Relaxed structures from a DFT study of these cases:
- Al on Ga's site with added F near the interface of amorphous HfO2 on amorphous InGaZnO4
- Al on Ga's site near the interface of amorphous HfO2 on amorphous InGaZnO4

They can include metastable forms and reference structures, such as a clean host or a free molecule. Learned potentials proposed many of the starting structures, and made any amorphous part.

A periodic cell (AlFGa19Hf40In20O160Zn20, charge -1), relaxed in r2SCAN:
261
Lattice="11 0 0 0 11 0 0 0 26.3517" pbc="T T T"
O 7.915 1.098 0.063
O 6.044 8.432 0.124
In 1.687 9.349 0.269
O 4.344 5.734 0.424
O 5.149 0.112 0.494
Ga 0.815 4.341 0.706
O 3.414 8.314 0.681
O 10.342 5.607 0.859
Zn 5.208 2.049 1.026
In 9.598 2.098 0.963
O 0.179 7.984 1.152
O 7.673 9.818 1.505
Zn 6.934 7.528 1.635
O 7.153 5.456 1.675
In 9.685 9.523 1.927
In 4.808 9.616 1.88
O 0.732 10.316 1.928
In 1.906 1.047 1.976
O 0.69 2.804 1.96
O 1.795 5.376 1.97
Zn 7.254 0.621 2.078
Ga 8.966 5.539 2.215
In 3.596 6.608 2.183
O 3.646 2.18 2.257
O 6.617 2.466 2.34
O 8.754 7.473 2.31
Ga 0.634 6.787 2.511
O 9.202 3.689 2.62
O 9.21 0.905 2.773
O 5.275 7.751 2.785
Zn 2.931 3.818 2.911
Zn 6.192 4.238 2.925
O 3.194 10.493 2.97
O 1.976 7.845 3.152
O 5.884 10.906 3.354
O 4.5 4.916 3.461
O 10.413 5.951 3.638
Ga 1.593 9.626 3.656
Zn 4.294 0.999 3.831
Zn 8.137 2.451 3.849
In 0.035 3.846 3.777
O 10.277 9.297 3.997
O 1.175 0.628 4.207
O 1.899 4.059 4.543
O 7.61 5.962 4.513
In 9.041 7.597 4.565
In 10.12 0.369 4.718
O 7.162 8.599 4.736
In 5.665 7.103 4.751
Ga 6.737 10.34 4.932
O 6.799 3.269 5.023
O 3.565 6.685 5.054
O 10.147 2.645 5.211
O 8.073 0.636 5.385
O 3.712 2.123 5.393
O 1.949 9.395 5.516
In 3.625 4.602 5.589
O 5.355 0.066 5.928
Ga 7.272 4.806 5.899
Zn 5.529 2.085 6.045
In 2.062 0.707 6.113
Ga 2.907 7.941 6.173
O 5.616 5.515 6.349
O 9.871 7.444 6.516
O 4.684 8.4 6.714
O 10.774 10.772 6.659
Zn 0.29 8.834 6.816
Ga 10.636 3.092 6.936
F 7.41 9.824 7.019
Ga 7.937 0.824 7.285
O 0.042 4.816 7.396
O 8.382 4.918 7.376
Ga 4.827 10.113 7.388
O 1.749 7.465 7.509
O 1.035 1.977 7.605
O 3.21 4.46 7.632
Al 9.77 6.066 7.594
O 6.546 2.036 7.682
Zn 5.542 6.934 7.709
O 3.085 10.729 7.69
O 9.268 2.192 7.828
Zn 1.714 5.623 8.119
In 10.553 0.531 8.678
O 7.198 7.219 8.658
In 7.765 3.463 8.89
O 0.571 9.572 8.896
O 8.483 10.986 8.913
O 5.672 10.381 8.971
Zn 2.106 2.338 9.14
O 4.486 6.455 9.248
In 7.541 9.158 9.155
Ga 2.372 9.988 9.248
Ga 4.208 4.539 9.261
O 10.234 6.633 9.264
Zn 5.515 1.329 9.401
O 3.999 2.659 9.535
O 6.094 4.506 9.924
Ga 10.899 8.279 10.05
O 3.612 8.897 10.021
O 2.412 5.375 10.129
O 2.149 0.481 10.246
O 7.102 2.043 10.312
O 9.042 3.962 10.503
In 6.339 6.586 10.527
Ga 3.15 7.124 10.532
O 9.286 8.951 10.586
O 10.195 1.183 10.65
Ga 9.651 5.664 10.753
O 1.438 2.756 10.946
O 6.496 8.762 11.035
O 1.381 7.842 11.061
Ga 4.919 9.802 11.087
In 8.281 0.579 11.167
O 5.087 0.62 11.298
In 3.448 1.831 11.548
O 8.191 6.385 11.601
Zn 0.777 0.615 11.672
Zn 6.74 3.303 11.732
Ga 1.754 4.4 11.663
O 0.014 5.156 11.881
O 4.564 6.741 11.868
O 3.573 3.901 12.118
In 9.87 3.101 12.301
In 8.576 8.409 12.507
O 0.342 9.934 12.565
O 4.249 9.389 12.784
O 7.942 2.104 12.852
Ga 4.495 5.228 12.878
O 8.169 10.493 12.931
Ga 1.063 8.291 12.95
O 6.211 4.512 13.127
O 2.641 0.984 13.28
O 10.814 1.57 13.3
O 10.401 7.442 13.33
O 2.031 6.671 13.431
Zn 5.528 8.213 13.478
O 1.285 3.918 13.582
Zn 7.819 5.739 13.655
O 7.229 7.576 13.811
Zn 10.208 10.71 13.848
O 9.438 4.515 13.928
Hf 0.228 5.672 14.084
Zn 3.284 10.299 14.141
Hf 1.472 2.122 14.463
Hf 7.46 0.965 14.569
O 4.282 5.505 14.706
O 1.864 8.832 14.738
O 5.688 2.245 15.05
Hf 2.994 7.114 15.259
O 4.726 8.186 15.318
O 8.993 10.861 15.349
Hf 5.692 4.221 15.386
O 0.726 0.311 15.541
O 7.381 5.16 15.611
O 8.467 2.331 15.684
O 6.125 10.819 15.698
O 2.935 2.606 15.848
O 1.664 5.631 15.821
O 0.146 2.791 15.936
O 10.211 5.987 15.868
O 3.4 10.709 16.045
Hf 9.207 4.241 16.157
Hf 10.04 1.133 16.53
Hf 4.559 1.249 16.51
Hf 1.319 9.72 16.702
Hf 5.845 9.042 16.754
O 7.521 8.045 16.91
O 2.411 7.835 17.135
O 10.805 8.244 17.11
O 5.42 4.284 17.327
Hf 0.599 6.394 17.415
Hf 1.783 3.346 17.468
O 10.895 4.336 17.641
O 10.483 10.588 17.806
O 8.317 4.616 17.924
O 5.099 7.406 17.911
O 5.873 1.472 18.036
Hf 6.742 6.103 18.147
Hf 9.045 8.75 18.121
O 9.355 1.976 18.259
O 3.488 2.277 18.265
O 2.264 10.265 18.338
O 2.116 5.139 18.549
O 5.112 9.925 18.511
O 7.963 10.398 18.547
O 1.045 1.983 18.659
Hf 3.551 8.5 19.003
Hf 5.226 3.215 19.152
O 8.114 7.186 19.189
Hf 9.824 3.776 19.277
O 10.591 6.136 19.3
Hf 9.674 0.424 19.615
Hf 6.317 0.248 19.739
Hf 2.565 0.845 19.676
O 5.836 5.295 19.695
O 1.672 7.779 19.69
O 9.979 8.926 19.963
O 6.852 2.519 20.17
O 4.569 1.275 20.374
Hf 1.38 5.77 20.36
O 8.624 4.782 20.504
O 0.513 0.163 20.597
O 4.266 7.596 20.649
O 3.004 9.932 20.611
O 9.705 2.2 20.725
O 0.414 4.043 20.721
O 4.165 3.828 20.788
O 8.116 0.166 20.908
Hf 9.257 6.69 20.893
Hf 0.792 9.124 21.027
O 2.266 1.992 21.387
O 5.986 9.924 21.436
Hf 4.663 5.725 21.585
Hf 7.546 3.563 21.741
O 0.154 7.024 21.742
Hf 0.372 2.248 21.872
O 7.913 7.827 21.859
O 2.541 5.936 21.978
Hf 4.124 2.335 22.326
O 6.498 5.213 22.283
Hf 4.181 9.238 22.256
Hf 7.9 9.777 22.383
O 2.074 8.696 22.598
O 10.07 9.547 22.565
O 4.046 0.237 22.849
O 8.933 5.608 22.831
O 6.168 2.44 22.884
O 5.072 7.396 23.083
O 8.76 2.856 23.211
O 4.135 4.288 23.213
Hf 1.525 6.969 23.444
O 0.595 0.818 23.455
O 0.418 3.401 23.523
Hf 7.232 6.733 23.559
O 8.506 0.12 24.005
O 7.217 8.783 24.102
O 3.236 2.117 24.304
Hf 9.677 4.427 24.319
Hf 10.392 10.405 24.369
O 3.959 9.284 24.506
O 6.114 0.338 24.607
Hf 7.345 1.994 24.558
O 0.086 6.025 24.587
O 2.943 6.359 24.696
Hf 4.119 0.253 24.893
O 5.875 5.872 24.891
O 0.618 8.634 24.897
Hf 1.183 2.056 25.01
Hf 3.959 4.364 25.178
O 8.487 6.411 25.218
Hf 4.572 7.445 25.326
O 8.148 3.687 25.482
O 5.509 3.103 25.766
Hf 7.278 10.029 25.791
O 10.805 0.767 25.936
O 10.678 3.317 25.919
Hf 10.148 7.282 25.86
O 9.293 9.246 25.87
O 2.209 3.706 26.003
O 2.379 0.396 26.156
Zn 6.769 4.808 26.26

A periodic cell (AlFGa19Hf40In20O160Zn20, charge -1), relaxed in r2SCAN:
261
Lattice="11 0 0 0 11 0 0 0 26.3517" pbc="T T T"
O 7.866 1.062 0.051
O 6.031 8.411 0.114
In 1.682 9.332 0.265
O 4.335 5.724 0.438
O 5.152 0.1 0.464
Ga 0.83 4.356 0.727
O 3.4 8.278 0.67
In 9.507 2.17 0.922
O 10.346 5.62 0.906
Zn 5.191 2.044 0.995
O 0.166 7.982 1.136
O 7.596 9.811 1.537
Zn 6.934 7.504 1.622
O 7.135 5.436 1.699
In 4.806 9.586 1.824
In 1.824 1.077 1.904
In 9.636 9.523 1.918
O 0.664 10.327 1.863
O 0.683 2.86 1.984
O 1.798 5.378 2.008
Zn 7.226 0.62 2.085
O 3.607 2.182 2.186
In 3.601 6.601 2.233
O 6.603 2.445 2.304
Ga 8.947 5.539 2.255
O 8.743 7.468 2.328
Ga 0.605 6.784 2.493
O 9.191 0.907 2.715
O 9.188 3.696 2.651
O 5.305 7.769 2.783
O 3.143 10.495 2.77
Zn 2.921 3.789 2.933
Zn 6.16 4.199 2.939
O 1.933 7.862 3.129
O 5.795 10.892 3.418
O 4.468 4.883 3.47
Ga 1.568 9.665 3.548
Zn 4.174 0.964 3.707
O 10.42 5.955 3.678
In 0.047 3.849 3.817
Zn 8.153 2.446 3.876
O 10.28 9.276 3.976
O 1.157 0.695 4.099
O 7.59 5.988 4.522
O 1.938 4.002 4.606
In 9.088 7.571 4.634
In 10.157 0.366 4.657
In 5.737 7.204 4.763
O 7.252 8.66 4.836
O 3.608 6.81 4.892
Ga 6.8 10.386 4.855
O 6.71 3.253 4.969
O 10.109 2.657 5.217
O 8.152 0.627 5.315
O 2.117 9.567 5.334
O 3.717 1.771 5.39
In 3.553 4.83 5.608
Ga 7.19 4.784 5.862
Ga 2.856 8.051 5.982
In 2.006 0.634 6.097
Zn 5.428 2.112 6.066
O 5.555 5.58 6.308
O 5.959 0.036 6.376
O 10.95 10.677 6.544
O 4.564 8.488 6.639
O 9.727 7.447 6.665
Zn 0.219 8.737 6.91
Ga 10.515 3.107 6.977
Ga 7.7 0.872 7.188
O 1.696 7.462 7.248
O 8.292 4.801 7.296
O 10.841 4.811 7.53
Ga 4.875 10.071 7.527
O 0.944 1.964 7.587
F 6.85 8.084 7.569
O 6.447 2.224 7.697
O 3.157 4.724 7.661
Zn 5.219 6.953 7.657
O 3.153 10.78 7.715
O 9.155 2.098 7.798
Al 9.52 6.107 7.836
Zn 1.49 5.732 8.189
O 8.474 10.539 8.229
In 10.418 0.402 8.476
In 7.785 3.482 8.911
O 0.644 9.545 8.9
Zn 1.974 2.321 9.148
O 5.727 10.443 9.087
O 8.286 6.587 9.208
In 7.883 8.816 9.199
Ga 4.124 4.579 9.326
O 10.773 6.609 9.319
Ga 2.419 10.042 9.256
Zn 5.483 1.422 9.407
O 4.715 6.457 9.364
O 3.893 2.705 9.502
O 3.696 8.897 9.914
O 6.069 4.387 10.092
Ga 0.109 8.267 10.143
O 7.196 1.952 10.243
O 2.522 5.48 10.206
O 2.154 0.501 10.298
O 10.11 0.911 10.449
O 9.086 4 10.503
In 6.499 6.421 10.634
Ga 9.61 5.781 10.654
Ga 3.291 7.199 10.66
O 9.45 8.866 10.673
O 1.338 2.817 10.931
O 6.586 8.612 10.865
Ga 5.075 9.859 10.922
O 1.583 7.976 11.209
In 8.281 0.608 11.303
O 5.108 0.713 11.308
In 3.4 1.835 11.548
Zn 0.663 0.587 11.583
Zn 6.701 3.238 11.726
Ga 1.716 4.456 11.659
O 8.27 6.337 11.841
O 10.991 5.249 11.901
O 4.656 6.733 11.97
O 3.521 3.897 12.146
In 9.878 3.256 12.35
In 8.681 8.396 12.621
O 0.313 9.947 12.603
O 4.381 9.45 12.652
O 7.935 2.127 12.865
Ga 4.486 5.184 12.924
Ga 1.119 8.339 13.04
O 8.091 10.459 12.977
O 10.787 1.589 13.185
O 6.208 4.478 13.181
O 2.665 0.992 13.313
Zn 5.56 8.219 13.42
O 2.065 6.647 13.493
O 10.472 7.496 13.459
O 1.232 3.913 13.584
Zn 7.802 5.779 13.755
O 7.254 7.65 13.9
Zn 10.263 10.748 13.922
O 9.445 4.535 14.015
Hf 0.244 5.691 14.132
Zn 3.398 10.295 14.072
Hf 1.445 2.11 14.438
Hf 7.437 0.956 14.597
O 1.942 8.851 14.731
O 4.287 5.461 14.761
O 5.669 2.224 15.058
Hf 3.031 7.08 15.286
O 4.731 8.194 15.264
Hf 5.724 4.199 15.398
O 8.983 10.87 15.365
O 0.687 0.304 15.509
O 8.432 2.336 15.716
O 7.383 5.193 15.683
O 6.118 10.809 15.708
O 2.89 2.586 15.84
O 0.112 2.78 15.929
O 1.669 5.607 15.865
O 10.216 6 15.923
O 3.396 10.702 16.006
Hf 9.228 4.237 16.192
Hf 4.53 1.244 16.508
Hf 10.017 1.137 16.562
Hf 5.851 9.013 16.729
Hf 1.348 9.728 16.678
O 7.532 8.038 16.918
O 2.42 7.84 17.135
O 10.829 8.261 17.114
O 5.418 4.253 17.336
Hf 0.608 6.405 17.447
Hf 1.776 3.349 17.462
O 10.896 4.324 17.661
O 10.487 10.595 17.817
O 5.092 7.376 17.87
O 5.852 1.447 18.032
O 8.322 4.599 17.963
Hf 6.757 6.084 18.137
Hf 9.055 8.745 18.122
O 9.343 1.974 18.288
O 3.478 2.276 18.256
O 2.286 10.273 18.314
O 5.122 9.889 18.5
O 7.973 10.393 18.548
O 1.039 1.974 18.647
O 2.121 5.134 18.567
Hf 3.557 8.485 18.99
Hf 5.218 3.201 19.148
O 8.12 7.175 19.189
Hf 9.823 3.773 19.303
O 10.587 6.124 19.316
Hf 9.666 0.412 19.631
Hf 6.305 0.23 19.73
Hf 2.555 0.84 19.668
O 5.846 5.28 19.693
O 1.664 7.769 19.675
O 9.977 8.92 19.969
O 6.844 2.495 20.157
O 4.555 1.26 20.365
Hf 1.379 5.76 20.372
O 8.634 4.775 20.547
O 0.513 0.155 20.596
O 4.263 7.581 20.638
O 2.99 9.912 20.598
O 0.42 4.03 20.729
O 9.691 2.19 20.756
O 4.163 3.821 20.788
O 8.099 0.157 20.909
Hf 9.249 6.695 20.909
Hf 0.796 9.114 21.024
O 2.26 1.989 21.376
O 5.968 9.916 21.435
Hf 4.661 5.715 21.585
Hf 7.514 3.542 21.731
O 0.153 7.025 21.748
Hf 0.371 2.236 21.873
O 7.888 7.827 21.854
O 2.538 5.936 21.987
Hf 4.171 9.222 22.248
Hf 4.108 2.328 22.321
O 6.497 5.203 22.288
Hf 7.887 9.777 22.39
O 2.067 8.689 22.601
O 10.049 9.552 22.573
O 4.011 0.221 22.837
O 6.14 2.418 22.868
O 8.941 5.656 22.863
O 5.068 7.383 23.082
O 8.691 2.9 23.25
O 4.129 4.284 23.212
O 0.583 0.815 23.452
O 0.38 3.4 23.519
Hf 1.508 6.966 23.453
Hf 7.225 6.73 23.563
O 8.488 0.122 24.006
O 7.225 8.77 24.112
O 3.224 2.116 24.293
Hf 9.658 4.43 24.346
Hf 10.37 10.42 24.378
O 3.946 9.265 24.505
O 6.09 0.317 24.571
Hf 7.288 1.998 24.577
O 0.073 6.026 24.609
O 2.931 6.339 24.694
Hf 4.09 0.239 24.871
O 5.866 5.849 24.893
O 0.588 8.635 24.893
Hf 1.163 2.072 25.004
Hf 3.963 4.357 25.18
O 8.463 6.359 25.259
Hf 4.553 7.423 25.331
O 8.191 3.625 25.593
O 5.528 3.075 25.721
Hf 7.244 10.033 25.792
O 10.759 0.82 25.92
O 10.699 3.356 25.927
Hf 10.124 7.282 25.872
O 9.265 9.254 25.902
O 2.218 3.698 26.014
O 2.34 0.386 26.113
Zn 6.803 4.824 26.262

A periodic cell (AlFGa19Hf40In20O160Zn20, charge +1), relaxed in r2SCAN:
261
Lattice="11 0 0 0 11 0 0 0 26.3517" pbc="T T T"
O 7.869 1.045 0.1
O 6.056 8.386 0.115
In 1.719 9.299 0.24
O 4.399 5.695 0.421
O 5.195 0.091 0.475
Ga 0.856 4.327 0.699
O 3.442 8.254 0.657
O 10.346 5.556 0.805
In 9.566 2.126 0.919
Zn 5.218 2.044 1.01
O 0.204 7.93 1.122
Zn 6.953 7.46 1.597
O 7.595 9.789 1.555
O 7.167 5.393 1.68
In 4.847 9.557 1.815
In 1.878 1.032 1.911
In 9.69 9.537 1.862
O 0.751 10.27 1.865
O 0.721 2.82 1.964
O 1.84 5.357 1.965
Zn 7.242 0.608 2.064
O 3.644 2.157 2.202
Ga 9.002 5.473 2.164
In 3.647 6.585 2.191
O 8.759 7.434 2.256
O 6.597 2.411 2.404
Ga 0.674 6.77 2.488
O 9.203 3.625 2.623
O 9.227 0.816 2.658
O 5.347 7.744 2.798
O 3.222 10.452 2.826
Zn 2.966 3.78 2.917
Zn 6.235 4.23 3.005
O 2.01 7.825 3.124
O 5.87 10.866 3.409
O 4.507 4.899 3.489
O 10.431 5.887 3.548
Ga 1.657 9.616 3.586
Zn 4.237 0.94 3.72
In 0.091 3.826 3.779
Zn 8.17 2.442 3.906
O 10.256 9.254 3.92
O 1.208 0.597 4.101
O 7.563 5.963 4.488
In 9.073 7.538 4.488
In 10.175 0.327 4.602
O 1.978 4.005 4.578
In 5.723 7.2 4.796
Ga 6.83 10.377 4.886
O 3.615 6.828 5.02
O 7.266 8.639 5.027
O 6.774 3.28 5.063
O 10.185 2.612 5.176
O 8.158 0.679 5.269
O 3.71 1.721 5.389
O 2.075 9.454 5.434
In 3.603 4.816 5.593
Ga 7.247 4.845 5.923
In 1.992 0.578 6.116
Zn 5.375 2.188 6.078
Ga 2.926 8.024 6.197
O 10.062 7.151 6.258
O 5.965 0.101 6.369
O 5.604 5.6 6.354
O 10.886 10.686 6.504
O 4.707 8.481 6.749
Zn 0.196 8.718 6.793
Ga 10.642 3.031 6.93
Ga 7.695 1.07 7.104
O 0.055 4.728 7.445
O 8.35 4.972 7.396
O 1.739 7.464 7.47
Ga 4.865 10.148 7.507
O 0.976 1.879 7.619
O 3.236 4.505 7.614
Al 9.816 6.015 7.557
O 9.155 2.243 7.737
O 6.384 2.315 7.725
O 3.152 10.772 7.741
Zn 5.473 6.962 7.76
Zn 1.689 5.616 8.135
F 9.556 8.722 8.155
O 8.263 10.91 8.387
In 10.338 0.357 8.454
O 7.103 7.266 8.706
In 7.785 3.529 8.916
O 0.669 9.678 8.921
O 5.689 10.408 9.116
Zn 2.002 2.264 9.182
In 7.674 9.137 9.229
Ga 4.164 4.542 9.296
O 4.448 6.453 9.308
O 10.245 6.556 9.262
Ga 2.405 10.058 9.31
Zn 5.506 1.429 9.43
O 3.927 2.674 9.565
Ga 10.81 8.328 9.876
O 6.071 4.509 10.01
O 2.361 5.392 10.128
O 3.618 8.913 10.056
O 7.138 2.019 10.285
O 2.237 0.517 10.366
O 10.102 1.002 10.422
Ga 3.078 7.156 10.543
O 8.953 3.985 10.622
In 6.305 6.608 10.568
O 9.295 9.045 10.688
Ga 9.615 5.7 10.776
O 1.338 2.776 10.963
O 1.296 7.871 10.995
Ga 4.983 9.868 10.984
O 6.506 8.762 11.113
O 5.113 0.705 11.314
In 8.293 0.652 11.299
Zn 0.653 0.635 11.543
In 3.415 1.877 11.604
O 8.173 6.45 11.632
Zn 6.793 3.394 11.704
Ga 1.688 4.428 11.659
O 10.965 5.211 11.923
O 4.524 6.828 11.935
O 3.512 3.962 12.113
In 9.854 3.224 12.438
In 8.578 8.463 12.571
O 0.367 10.003 12.593
O 4.362 9.608 12.769
O 7.936 2.178 12.868
Ga 4.46 5.264 12.892
Ga 1.016 8.319 12.876
O 8.065 10.532 13.001
O 6.189 4.568 13.143
O 10.804 1.581 13.211
O 2.71 1.063 13.372
O 1.997 6.725 13.412
O 10.376 7.512 13.39
Zn 5.519 8.274 13.368
O 1.208 3.954 13.596
Zn 7.763 5.806 13.71
O 7.192 7.642 13.86
Zn 10.302 10.732 13.944
O 9.381 4.603 13.994
Hf 0.202 5.744 14.126
Zn 3.244 10.326 14.147
Hf 1.44 2.154 14.459
Hf 7.44 0.977 14.59
O 4.236 5.514 14.72
O 1.873 8.881 14.721
O 5.666 2.268 15.04
Hf 2.979 7.152 15.237
O 4.728 8.223 15.209
Hf 5.665 4.242 15.383
O 8.993 10.889 15.363
O 0.701 0.335 15.532
O 8.444 2.361 15.704
O 7.333 5.224 15.687
O 6.115 10.848 15.712
O 1.63 5.692 15.801
O 2.891 2.631 15.856
O 0.105 2.806 15.932
O 10.181 6.028 15.915
O 3.4 10.714 16.068
Hf 9.188 4.269 16.187
Hf 4.532 1.277 16.499
Hf 10.014 1.162 16.562
Hf 5.826 9.053 16.711
Hf 1.315 9.74 16.7
O 7.51 8.086 16.905
O 2.411 7.866 17.117
O 10.809 8.273 17.122
O 5.376 4.253 17.318
Hf 0.597 6.421 17.431
Hf 1.767 3.352 17.481
O 10.886 4.348 17.642
O 5.063 7.404 17.822
O 10.473 10.611 17.826
O 5.842 1.455 18.036
O 8.302 4.621 17.956
Hf 6.757 6.103 18.104
Hf 9.042 8.772 18.123
O 9.337 2.001 18.288
O 3.47 2.273 18.269
O 2.256 10.268 18.343
O 2.114 5.152 18.539
O 5.129 9.893 18.511
O 7.971 10.423 18.571
O 1.025 1.984 18.665
Hf 3.538 8.503 18.983
Hf 5.219 3.215 19.139
O 8.109 7.186 19.165
Hf 9.829 3.8 19.296
O 10.586 6.121 19.309
Hf 9.655 0.449 19.633
Hf 6.31 0.237 19.746
Hf 2.552 0.844 19.674
O 5.83 5.304 19.659
O 1.66 7.773 19.67
O 9.97 8.888 19.975
O 6.84 2.503 20.162
O 4.557 1.26 20.373
Hf 1.386 5.765 20.36
O 8.624 4.794 20.526
O 0.492 0.164 20.606
O 4.271 7.591 20.622
O 2.99 9.919 20.605
O 0.431 4.033 20.717
O 9.671 2.228 20.762
O 4.16 3.824 20.769
O 8.106 0.172 20.935
Hf 9.257 6.71 20.883
Hf 0.789 9.117 21.023
O 2.264 1.985 21.388
O 5.978 9.914 21.437
Hf 4.678 5.714 21.553
Hf 7.561 3.528 21.728
O 0.161 7.019 21.741
Hf 0.371 2.244 21.869
O 7.894 7.823 21.853
O 2.556 5.934 21.971
Hf 4.175 9.218 22.235
Hf 4.124 2.325 22.303
O 6.509 5.189 22.262
Hf 7.898 9.774 22.395
O 2.071 8.685 22.596
O 10.048 9.544 22.576
O 4.028 0.218 22.834
O 8.948 5.62 22.849
O 6.168 2.421 22.882
O 5.076 7.369 23.071
O 4.143 4.275 23.186
O 8.727 2.871 23.259
Hf 1.527 6.951 23.432
O 0.59 0.804 23.451
O 0.411 3.393 23.516
Hf 7.247 6.709 23.538
O 8.5 0.107 24.042
O 7.232 8.755 24.114
O 3.261 2.116 24.292
Hf 9.68 4.415 24.349
Hf 10.395 10.404 24.377
O 3.967 9.258 24.498
O 6.111 0.307 24.575
Hf 7.31 1.991 24.569
O 0.086 6.019 24.577
O 2.948 6.325 24.7
Hf 4.115 0.235 24.864
O 5.874 5.823 24.862
O 0.599 8.627 24.888
Hf 1.19 2.046 24.995
Hf 3.976 4.329 25.145
O 8.471 6.36 25.236
Hf 4.574 7.412 25.291
O 8.2 3.615 25.588
O 5.548 3.063 25.737
Hf 7.256 10.014 25.779
O 10.796 0.776 25.935
O 10.723 3.305 25.909
Hf 10.143 7.26 25.856
O 9.283 9.247 25.933
O 2.241 3.681 25.994
O 2.381 0.37 26.113
Zn 6.784 4.795 26.247
